amorphous InGaZnO4 of low density (5.53 g/cm³), In atom (with a share of the trapped electrons; neighbours O at 2.12, 2.21, 2.24 and 2.42 Å; nearest metal In at 2.77 Å; 4.03 Å from the defect) at interstitial H (charge -1; as a hydroxyl; nearest metals Zn at 2.4 Å, Zn at 2.4 Å, Ga at 2.5 Å, In at 2.9 Å and Ga at 2.9 Å); r2SCAN ΔSCF (remark: not checked against measurements; a learned potential made the glass; metals trap two of the electrons, and in HSE06 such forms are almost never as stable as charge +1; includes a lasting rearrangement of the glass; without the cell's charged background, about 0.2 eV higher per unit of positive charge); In 3d binding energy relative to the average for indium in the defect-free film -0.24 eV
amorphous In-Ga-Zn-O (In:Ga:Zn = 3:1:1), In atom (neighbours O at 2.03, 2.03, 2.14, 2.23 and 2.23 Å; nearest metal Ga at 3.05 Å; 2.49 Å from the defect) at an O vacancy (charge +2; the missing O was bonded to 2 In and 2 Zn; nearest metals Zn at 2.2 Å, In at 2.4 Å, In at 2.5 Å, Zn at 2.7 Å and Ga at 3.4 Å); HSE06 ΔSCF on r2SCAN geometries (remark: not checked against measurements; a learned potential made the glass; without the cell's charged background, about 0.2 eV higher per unit of positive charge); In 3d binding energy relative to the average for indium in the defect-free film 0.38 eV
zinc-blende indium phosphide, point defect Sn_In, charge +1, atom: In with 4 P at 2.55 to 2.60 Å, 4.2 Å from the defect; HSE06 ΔSCF on r2SCAN geometries (remark: such values missed their lab check, which had only other elements; one k-point can split like atoms by about 0.3 eV); In 3d XPS chemical shift relative to the defect-free host 0.29 eV
amorphous In-Ga-Zn-O (In:Ga:Zn = 1:4:1), In atom (neighbours O at 2.01, 2.03, 2.12, 2.17 and 2.57 Å; nearest metal Ga at 3.05 Å; 2.51 Å from the defect) at an O vacancy (charge +2; the missing O was bonded to 2 In and 1 Ga; nearest metals Ga at 2.2 Å, In at 2.5 Å, In at 2.6 Å, Ga at 3.1 Å and In at 3.4 Å); LAK ΔSCF on r2SCAN geometries (remark: not checked against measurements; a learned potential made the glass; without the cell's charged background, about 0.2 eV higher per unit of positive charge); In 3d binding energy relative to the average for indium in the defect-free film 0.24 eV
amorphous In-Ga-Zn-O (In:Ga:Zn = 4:1:1), In atom (with a share of the trapped electrons; neighbours O at 2.04, 2.14, 2.17 and 2.21 Å; nearest metal In at 3.14 Å; 1.96 Å from the defect) at an O vacancy (charge 0; the missing O was bonded to 4 In; nearest metals In at 1.6 Å, In at 2.0 Å, In at 2.2 Å, In at 2.6 Å and Ga at 3.7 Å); LAK ΔSCF on r2SCAN geometries (remark: not checked against measurements; a learned potential made the glass; it may ionize in a larger cell); In 3d binding energy relative to the average for indium in the defect-free film -0.48 eV
CuAu-type InGaAs₂, point defect Asᵢ, In and Ga in alternate (001) planes (the real alloy is mostly random), charge +1, atom: In with 4 As at 2.63 to 2.69 Å, 4.1 Å from the defect; r2SCAN ΔSCF (remark: such values missed their lab check, which had only other elements; one k-point can split like atoms by about 0.3 eV); In 3d XPS chemical shift relative to the defect-free host 0.32 eV; initial-state contribution to the In 3d core-level shift relative to the perfect crystal 0.35 eV; core-hole screening component of the indium 3d XPS chemical shift vs. the defect-free crystal -0.03 eV
amorphous In-Ga-Zn-O (In:Ga:Zn = 3:1:2), In atom (with a share of the trapped electrons; neighbours O at 2.14, 2.18, 2.22, 2.23 and 2.40 Å; nearest metal Ga at 3.06 Å; 1.94 Å from the defect) at an O vacancy (charge 0; the missing O was bonded to 2 In, 1 Ga and 1 Zn; nearest metals Ga at 1.5 Å, In at 1.9 Å, Zn at 2.0 Å, In at 2.6 Å and Ga at 3.0 Å); LAK ΔSCF on r2SCAN geometries (remark: not checked against measurements; a learned potential made the glass); In 3d binding energy relative to the average for indium in the defect-free film -0.50 eV
amorphous In-Ga oxide (In:Ga = 3:1), In atom (with a share of the trapped electrons; neighbours O at 2.13, 2.21, 2.27 and 2.27 Å; nearest metal In at 2.72 Å; 5.64 Å from the defect) at interstitial H (charge -1; as a hydroxyl; nearest metals In at 2.6 Å, In at 2.6 Å, In at 2.6 Å, In at 2.8 Å and In at 3.1 Å); LAK ΔSCF on r2SCAN geometries (remark: not checked against measurements; a learned potential made the glass; it may ionize in a larger cell; metals trap two of the electrons, and in HSE06 such forms are almost never as stable as charge +1; includes a lasting rearrangement of the glass; without the cell's charged background, about 0.2 eV higher per unit of positive charge); In 3d binding energy relative to the average for indium in the defect-free film -0.84 eV
amorphous In-Ga-Zn oxide (In:Ga:Zn = 1:3:2), In atom (neighbours O at 2.12, 2.15, 2.16, 2.24, 2.29 and 2.32 Å; nearest metal Ga at 3.02 Å; 2.46 Å from the defect) at interstitial H (charge +1; as a hydroxyl; nearest metals Zn at 2.4 Å, In at 2.5 Å, In at 2.8 Å, Ga at 2.9 Å and Zn at 2.9 Å); r2SCAN ΔSCF (remark: not checked against measurements; a learned potential made the glass; without the cell's charged background, about 0.2 eV higher per unit of positive charge); In 3d binding energy relative to the average for indium in the defect-free film 0.25 eV
amorphous In-Ga-Zn-O (In:Ga:Zn = 10:1:1), In atom (with a share of the trapped electrons; neighbours O at 2.05, 2.15 and 2.28 Å; nearest metal In at 2.88 Å; 1.3 Å from the defect) at an O vacancy (charge 0; the missing O was bonded to 3 In; nearest metals In at 1.3 Å, In at 1.9 Å, In at 2.5 Å, In at 3.6 Å and In at 3.6 Å); LAK ΔSCF on r2SCAN geometries (remark: not checked against measurements; a learned potential made the glass; includes a lasting rearrangement of the glass); In 3d binding energy relative to the average for indium in the defect-free film -0.16 eV
Al₂O₃/In-terminated InAs(001), In atom (bonded to 1 H at 1.80 Å, 2 O at 2.23 to 2.39 Å and 2 As at 2.59 to 2.63 Å; 1.0 Å into the InAs from the interface) in a stack; PBEsol ΔSCF on HSE06 geometries (remark: atoms' shifts narrowly missed their lab check; one small model of the interface); ΔE_B(In 3d) referenced to the average line position inside the InAs -0.23 eV; indium 3d binding energy shift excluding final-state effects, measured from the average line inside the InAs -0.55 eV; In 3d binding-energy shift due to final-state effects (reference: average line inside the InAs) 0.32 eV
amorphous ternary oxide containing indium and gallium in a mole ratio of 1 to 1, In atom (with a share of the trapped electrons; neighbours O at 2.14, 2.17, 2.20 and 2.32 Å; nearest metal In at 3.04 Å; 5.16 Å from the defect) at interstitial H (charge -1; as a hydroxyl; nearest metals In at 2.4 Å, Ga at 2.5 Å, In at 2.5 Å, In at 2.7 Å and Ga at 3.0 Å); HSE06 ΔSCF on r2SCAN geometries (remark: not checked against measurements; a learned potential made the glass; metals trap two of the electrons, and in HSE06 such forms are almost never as stable as charge +1; includes a lasting rearrangement of the glass; without the cell's charged background, about 0.2 eV higher per unit of positive charge); In 3d binding energy relative to the average for indium in the defect-free film -0.63 eV
amorphous ternary oxide containing indium and gallium in a mole ratio of 2 to 1, In atom (with a share of the trapped electrons; neighbours O at 2.08, 2.13, 2.19, 2.29 and 2.42 Å; nearest metal In at 3.03 Å; 2.13 Å from the defect) at an O vacancy (charge 0; the missing O was bonded to 4 In; nearest metals In at 1.9 Å, In at 2.1 Å, In at 2.2 Å, In at 2.6 Å and In at 3.6 Å); LAK ΔSCF on r2SCAN geometries (remark: not checked against measurements; a learned potential made the glass; it may ionize in a larger cell); In 3d binding energy relative to the average for indium in the defect-free film -0.48 eV
amorphous In-Ga-Zn oxide (In:Ga:Zn = 5:1:3), In atom (with a share of the trapped electrons; neighbours O at 2.10, 2.21, 2.27, 2.30 and 2.36 Å; nearest metal In at 2.75 Å; 2.64 Å from the defect) at interstitial H (charge -1; as a hydroxyl; nearest metals Zn at 2.6 Å, In at 2.6 Å, Zn at 3.0 Å, In at 3.0 Å and In at 3.2 Å); r2SCAN ΔSCF (remark: not checked against measurements; a learned potential made the glass; it may ionize in a larger cell; metals trap two of the electrons, and in HSE06 such forms are almost never as stable as charge +1; includes a lasting rearrangement of the glass; without the cell's charged background, about 0.2 eV higher per unit of positive charge); In 3d binding energy relative to the average for indium in the defect-free film -0.48 eV
amorphous ternary oxide containing indium and zinc in a mole ratio of 1 to 1, In atom (neighbours O at 2.11, 2.16, 2.20, 2.27 and 2.36 Å; H at 1.96 Å; nearest metal Zn at 3.38 Å; 1.96 Å from the defect) at an O vacancy holding two H (charge +2; as one H on metal and a hydroxyl; the missing O was bonded to 4 In; nearest metals In at 2.0 Å, In at 2.1 Å, In at 2.4 Å, In at 2.6 Å and In at 3.5 Å); HSE06 ΔSCF on r2SCAN geometries (remark: not checked against measurements; a learned potential made the glass; without the cell's charged background, about 0.2 eV higher per unit of positive charge); In 3d binding energy relative to the average for indium in the defect-free film -0.03 eV
amorphous In-Ga-Zn-O (In:Ga:Zn = 5:1:6), In atom (neighbours O at 2.12, 2.18, 2.24, 2.26 and 2.30 Å; H at 1.85 Å; nearest metal In at 3.09 Å; 1.85 Å from the defect) at an O vacancy holding one H (charge +1; as H on metal; the missing O was bonded to 3 In; nearest metals In at 2.1 Å, In at 2.3 Å, In at 2.6 Å, In at 2.9 Å and In at 3.3 Å); LAK ΔSCF on r2SCAN geometries (remark: not checked against measurements; a learned potential made the glass; without the cell's charged background, about 0.2 eV higher per unit of positive charge); In 3d binding energy relative to the average for indium in the defect-free film 0.15 eV
bixbyite In2O3 (space group Ia-3), Mg on In's site, charge -1, on the In site with 6 O at 2.18 Å, atom: In with 6 O at 2.14 to 2.23 Å, 3.3 Å from the defect; HSE06 ΔSCF on r2SCAN geometries (remark: such values missed their lab check, which had only other elements); In 3d BE shift referenced to the same crystallographic site in the pristine host -0.43 eV; In 3d XPS chemical shift vs. the mean of all indium sites in the defect-free crystal -0.42 eV
amorphous In-Zn oxide (In:Zn = 1:5), In atom (with a share of the trapped electrons; neighbours O at 2.19, 2.20, 2.23 and 2.28 Å; nearest metal Zn at 2.91 Å; 1.93 Å from the defect) at an O vacancy (charge 0; the missing O was bonded to 3 In; nearest metals In at 1.8 Å, In at 1.9 Å, In at 2.3 Å, Zn at 3.1 Å and Zn at 3.2 Å); r2SCAN ΔSCF (remark: not checked against measurements; a learned potential made the glass); In 3d binding energy relative to the average for indium in the defect-free film 0.06 eV